Simulation summary

RPBE ΔSCF on r2SCAN+rVV10 geometries predicts that a surface Ru atom (bonded to 4 H and 9 Ru, and to Si of the adsorbate; 0.3 Å above the adsorbate-free surface's top heavy atom; one of 2 alike) beside intact adsorbed SiH2(NEt2)2 on Ru(0001) surface with a monolayer of hydrogen adsorbed at fcc hollow sites (θ = 0.63 nm⁻²) (remark: its lab check passed, but had no case like this; at best metastable, as a reacted form is lower) has a core-level Ru 3d5/2 binding energy (from the Fermi level, calibrated to one measured line) of 279.97 eV and a core-level Ru 3d5/2 binding-energy shift (relative to the substrate's own line) of -0.03 eV.